DFT results

Task: estimate the PBEsol+DMFT result for Ti4AuAg in P4/mmm.
Answer: largest screened d-shell local moment in the paramagnetic phase 0.132 μB, maximum instantaneous local moment of a d shell 1.678 μB and quasiparticle mass enhancement 1/Z 1.171

Q: What does PBEsol+DMFT give for PtPd$_2$Cd in P4/mmm, tetragonal (on the lattice of PtPd2In)?
A: The largest screened d-shell local moment in the paramagnetic phase is 0.045 μB, the maximum instantaneous local moment of a d shell is 0.631 μB and the quasiparticle mass enhancement 1/Z is 1.041.

Q: What does PBEsol+DMFT give for NiS in Fm-3m?
A: The largest screened d-shell local moment in the paramagnetic phase is 0.195 μB, the maximum instantaneous local moment of a d shell is 1.087 μB and the quasiparticle mass enhancement 1/Z is 1.536.

Task: estimate the PBEsol+DMFT result for orthorhombic Ti$_3$Sn.
Answer: largest screened d-shell local moment in the paramagnetic phase 0.248 μB, maximum instantaneous local moment of a d shell 1.693 μB and quasiparticle mass enhancement 1/Z 1.296

Q: What does PBEsol+DMFT give for TaRhGe in F-43m, cubic?
A: The largest screened d-shell local moment in the paramagnetic phase is 0.000 μB and the maximum instantaneous local moment of a d shell is 1.228 μB.

Task: estimate the PBEsol+DMFT result for Ti$_2$InB$_6$ in R-3m, rhombohedral.
Answer: largest screened d-shell local moment in the paramagnetic phase 0.069 μB, maximum instantaneous local moment of a d shell 1.571 μB and quasiparticle mass enhancement 1/Z 1.108

Task: estimate the PBEsol+DMFT result for LiCaCoH$_6$ in F-43m, cubic.
Answer: largest screened d-shell local moment in the paramagnetic phase 0.013 μB and maximum instantaneous local moment of a d shell 1.183 μB

Q: What does PBEsol+DMFT give for TiCdGa$_2$ in P4/mmm, tetragonal?
A: The largest screened d-shell local moment in the paramagnetic phase is 0.144 μB, the maximum instantaneous local moment of a d shell is 1.679 μB and the quasiparticle mass enhancement 1/Z is 1.148.

Q: What does PBEsol+DMFT give for Ba$_2$FeO$_2$F$_2$ in I4/mmm, tetragonal (on the lattice of Sr2FeO2F2)?
A: The largest screened d-shell local moment in the paramagnetic phase is 3.788 μB and the maximum instantaneous local moment of a d shell is 3.819 μB.

Task: estimate the PBEsol+DMFT result for MnCdSe2 in R-3m.
Answer: largest screened d-shell local moment in the paramagnetic phase 3.312 μB and maximum instantaneous local moment of a d shell 3.546 μB

Q: What does PBEsol+DMFT give for Ta3MoAl2C2 in P3m1?
A: The largest screened d-shell local moment in the paramagnetic phase is 0.041 μB, the maximum instantaneous local moment of a d shell is 1.745 μB and the quasiparticle mass enhancement 1/Z is 1.031.

Task: estimate the PBEsol+DMFT result for Mn$_3$Pt in Pm-3m, cubic (+3% biaxial strain in the (110) plane).
Answer: largest screened d-shell local moment in the paramagnetic phase 2.773 μB and maximum instantaneous local moment of a d shell 3.176 μB

Q: What does PBEsol+DMFT give for MnFe$_2$Ni in I4/mmm, tetragonal (+2% biaxial strain in the (001) plane)?
A: The largest screened d-shell local moment in the paramagnetic phase is 1.671 μB, the maximum instantaneous local moment of a d shell is 2.598 μB and the quasiparticle mass enhancement 1/Z is 3.017.

Q: What does PBEsol+DMFT give for MnCo$_2$In$_3$ in Cmmm, orthorhombic?
A: The largest screened d-shell local moment in the paramagnetic phase is 3.410 μB and the maximum instantaneous local moment of a d shell is 3.578 μB.

Q: What does PBEsol+DMFT give for L10 IrMn in P4/mmm (+1.8% shear strain between [110] and [001])?
A: The largest screened d-shell local moment in the paramagnetic phase is 3.052 μB and the maximum instantaneous local moment of a d shell is 3.347 μB.

Q: What does PBEsol+DMFT give for hcp iron in P6$_3$/mmc, hexagonal?
A: The largest screened d-shell local moment in the paramagnetic phase is 0.349 μB, the maximum instantaneous local moment of a d shell is 1.855 μB and the quasiparticle mass enhancement 1/Z is 1.550.

Q: What does PBEsol+DMFT give for Mo$_2$Co$_3$Ag in P-6m2, hexagonal (on the lattice of Mo2Co3Ni)?
A: The largest screened d-shell local moment in the paramagnetic phase is 0.366 μB, the maximum instantaneous local moment of a d shell is 1.750 μB and the quasiparticle mass enhancement 1/Z is 1.593.

Task: estimate the PBEsol+DMFT result for Ba$_2$RuZnO$_6$ in Fm-3m, cubic (+2% uniaxial strain along [111], other dimensions held) (remark: not the ground state).
Answer: largest screened d-shell local moment in the paramagnetic phase 1.373 μB, maximum instantaneous local moment of a d shell 2.076 μB and quasiparticle mass enhancement 1/Z 2.067

Q: What does PBEsol+DMFT give for NbSi$_2$C$_3$ in I-4m2, tetragonal?
A: The largest screened d-shell local moment in the paramagnetic phase is 0.188 μB, the maximum instantaneous local moment of a d shell is 1.650 μB and the quasiparticle mass enhancement 1/Z is 1.110.

Q: What does PBEsol+DMFT give for ScZrRuPt in I-4m2, tetragonal?
A: The largest screened d-shell local moment in the paramagnetic phase is 0.109 μB, the maximum instantaneous local moment of a d shell is 1.468 μB and the quasiparticle mass enhancement 1/Z is 1.060.

Task: estimate the PBEsol+DMFT result for TiO in P-62m (-0.8% biaxial strain in the (10-10) plane).
Answer: largest screened d-shell local moment in the paramagnetic phase 0.029 μB, maximum instantaneous local moment of a d shell 1.477 μB and quasiparticle mass enhancement 1/Z 1.209

Q: What does PBEsol+DMFT give for Co$_4$Si in I4/m, tetragonal (-0.5% uniaxial strain along [001])?
A: The largest screened d-shell local moment in the paramagnetic phase is 0.467 μB, the maximum instantaneous local moment of a d shell is 1.501 μB and the quasiparticle mass enhancement 1/Z is 1.800.

Q: What does PBEsol+DMFT give for ZrNiAl-type LaPdSn (+3% uniaxial strain along [11-20])?
A: The largest screened d-shell local moment in the paramagnetic phase is 0.000 μB, the maximum instantaneous local moment of a d shell is 0.739 μB and the quasiparticle mass enhancement 1/Z is 1.006.

Q: What does PBEsol+DMFT give for Mn$_2$Fe$_2$PdNi in P2/m, monoclinic?
A: The largest screened d-shell local moment in the paramagnetic phase is 3.507 μB and the maximum instantaneous local moment of a d shell is 3.676 μB.

Task: estimate the PBEsol+DMFT result for V$_3$Mn$_2$Co in P4/mmm, tetragonal.
Answer: largest screened d-shell local moment in the paramagnetic phase 0.704 μB, maximum instantaneous local moment of a d shell 1.871 μB and quasiparticle mass enhancement 1/Z 1.745

Task: estimate the PBEsol+DMFT result for MnCr2Te4 in P-1.
Answer: largest screened d-shell local moment in the paramagnetic phase 4.456 μB and maximum instantaneous local moment of a d shell 4.524 μB

Q: What does PBEsol+DMFT give for Sc$_4$Ru$_3$In in P4/mmm, tetragonal?
A: The largest screened d-shell local moment in the paramagnetic phase is 0.081 μB, the maximum instantaneous local moment of a d shell is 1.456 μB and the quasiparticle mass enhancement 1/Z is 1.062.

Task: estimate the PBEsol+DMFT result for HfFeGa$_5$ in P4/mmm, tetragonal (-3.6% uniaxial strain along [100]).
Answer: largest screened d-shell local moment in the paramagnetic phase 0.232 μB, maximum instantaneous local moment of a d shell 1.680 μB and quasiparticle mass enhancement 1/Z 1.198

Q: What does PBEsol+DMFT give for ruthenium(III) oxide in C2/c, monoclinic (on the lattice of Nb2O3)?
A: The largest screened d-shell local moment in the paramagnetic phase is 0.267 μB, the maximum instantaneous local moment of a d shell is 1.486 μB and the quasiparticle mass enhancement 1/Z is 1.337.

Task: estimate the PBEsol+DMFT result for TaNbN in P4/nmm, tetragonal.
Answer: largest screened d-shell local moment in the paramagnetic phase 0.090 μB, maximum instantaneous local moment of a d shell 1.699 μB and quasiparticle mass enhancement 1/Z 1.060

Q: What does PBEsol+DMFT give for VSSe in P3m1, trigonal (on the lattice of HfSSe)?
A: The largest screened d-shell local moment in the paramagnetic phase is 0.806 μB, the maximum instantaneous local moment of a d shell is 1.939 μB and the quasiparticle mass enhancement 1/Z is 1.816.

Q: What does PBEsol+DMFT give for zinc-blende manganese(II) oxide?
A: The largest screened d-shell local moment in the paramagnetic phase is 4.823 μB and the maximum instantaneous local moment of a d shell is 4.841 μB.